Calculated properties

crystal, space group, theory, net spin moment [μB per atom]
tetradymite (Bi2Te2S), -, r²SCAN+D4, 0.0
Tl2Sb2O9P2, P2_1/c, DFT (PBEsol), 0.0
Al4InN5, Cmc2_1, HSE06 hybrid DFT, 0.0
Re2NbHf, Fm-3m, r²SCAN+rVV10, 0.0
Co3Ca2SrN3, Pmmm, r2SCAN meta-GGA, 0.0
AlGaCu2O4, P-3m1, r²SCAN+U, 0.0
Ta2MgLiS4Cl, P-6c2, r2SCAN meta-GGA, 0.0
In4Zn12MgLi12Ge16, I-43m, DFT (PBEsol), 0.0
MgGe, Cmcm, r2SCAN meta-GGA, 0.0
Pt4BeS5, P-4m2, r2SCAN meta-GGA, 0.0
AgFeGe2O6, C2/c, r²SCAN+U, 0.0
FeNi2O4, Imma, r2SCAN meta-GGA, 0.6